formula, symmetry, case, functional, remark, result
zircon-type terbium vanadate, -, -, DFT-PBEsol, "doubtful: the run may have ended in a false, metastable or unconverged electronic or spin state", largest single-site spin moment (m_max) 5.856 μB
ZnCd4S3Se2(010) surface, Cm, 8.2 Å thin film, Stillinger-Weber (force field), -, surface formation energy 0.9 J/m²
AlGa2ScN4, Cmmm, "titanium substitutional on gallium (TiGa), sublattice concentration 1/8", r2SCAN+rVV10, -, substitutional energy -2.6 eV
YLaSeS(11-20) surface, R3m, 4.0 Å thin film, DFT-PBEsol, -, density of states N(E) averaged over approximately EF ± 0.2 eV 0.999 states/eV per atom
In5Ga3Se5S3, P3m1, "neutral S-on-Ga antisite (site 3 of 3), 48-atom cell, from the pure elements", HSE06+D3(BJ), doubtful: it includes the strain energy of another functional's geometry, formation enthalpy 2.6 eV
Sn3O4 (tritin tetroxide), P21/c, "gallium substitutional on tin (GaSn) (3-fold site), sublattice concentration 1/12", r2SCAN+rVV10, -, total spin magnetic moment of the cell 1 μB
CoGeO3 (cobalt metagermanate), C2/c, -, GAM, doubtful, calculated largest energy gap near the Fermi level 0.489 eV
SrCaMo2O8, I-4, -, DFT (LDA), -, effective mass of electrons 2.80 m0
Ta2SrBa3O9, P63/m, -, HSEsol, -, calculated largest energy gap near the Fermi level 5.581 eV; calculated HOMO-LUMO gap 5.581 eV
Ni2Sr3BaH8, Amm2, -, vdW-DF3-opt2, -, "E_mix (ref. Sr2NiH4 and Ba2NiH4, both I4/mmm) 7.401 meV atom⁻¹"
Hf5TiCN5, Pm, "neutral N vacancy (site 3 of 5), 24-atom cell", r2SCAN+SOC, -, density of states N(E) averaged over approximately EF ± 0.4 eV 0.297 states/eV per atom
Al5N4As, Cm, "indium substitutional on aluminum (InAl) (next to 4 N), sublattice concentration 1/15", SOGGA, -, substitutional energy 2.8 eV
TiInAgS3, Cmcm, -, PET-MAD-S 1.6 (machine-learned potential), -, cell volume per atom 22 Å^3/atom
HfIn2, Cmmm, -, hybrid DFT (HSE06), -, calculated Eg 0.0 eV
Ga2In4Te3Se3, Cm, "2D sheet, 1L", r2SCAN+D3(BJ), doubtful, ionization potential 5.5 eV
ZrGe3, Cmcm, "(001) surface, 9.6 Å film", PBEsol+D3(BJ), -, work function φ 4.3 eV